Simulation summary

Formula  Space group  Case  Method  Remark  Result
VSnSSe3  Pm  -  PBE+D3(BJ)  -  mean atomic volume 21.9 Å^3/atom
In₂TeSe  Cm  ε_[100] = -2.4%, uniaxial  PBE+D3(BJ)  -  CBM effective mass 0.07 m_0
BiSb5Te6  P3m1  +1% uniaxial strain along [11-20]  PBE+D3(BJ)  -  a 4.320 angstrom; cell length c 23.32 angstrom; crystal density 6.936 g/cc; average nearest-neighbour interatomic distance 3.032 angstrom; distance from tellurium to the closest atom in its first coordination shell 3.008 angstrom; longest Te–X distance (X = first-shell neighbor) 3.387 angstrom
SnBiSbS4  R3m  -  LDA  doubtful: it relaxed to a cell whose proportions differ from the given one's by over 8%  electronic DOS in a window of about ±0.2 eV centered on the Fermi energy 0.504 states/eV per atom